rhombohedral aluminum hafnium zirconium carbide Al₄Hf₂ZrC₆ (R3m, #160) by HSE06 → electronic DOS in a window of about ±0.4 eV centered on the Fermi energy 0.094 states/eV per atom